Simulation summary

Calculations on a free-standing (101) slab of tetragonal (P42/nmc) ZrO$_{2}$ with 6 cation layers (bare surfaces, (hkl) referred to 3.6 × 3.6 × 5.2 Å, 1 Sn-for-Zr substitution per 45 Å² cell, dopants in the outermost cation layer) with PBEsol on r²SCAN+rVV10 geometries (remark: not checked against measurements) yield a solution energy (taking up rutile SnO2 and giving off monoclinic ZrO2) of 0.199 eV per Sn and a change in vacuum-level discontinuity on dopant incorporation (surface near the dopants minus remote surface) of -0.01 eV.
Calculations on C2/m β-Ga$_{2}$O$_{3}$ as a free-standing (100) film of 6 cation layers (indexed on a 12.2 × 3.0 × 5.8 Å cell, 2×1 cell, bare, doped with 1 Sn for Ga and 1 N for O per 35 Å² cell, dopants in the second cation layer) with r²SCAN on r²SCAN+rVV10 geometries (remark: not checked against measurements) yield a solution energy (taking up rutile SnO2 and NH3 and giving off β-Ga2O3 and H2O) of 1.808 eV per Sn and a change in vacuum-level discontinuity on dopant incorporation (surface near the dopants minus remote surface) of -0.22 eV.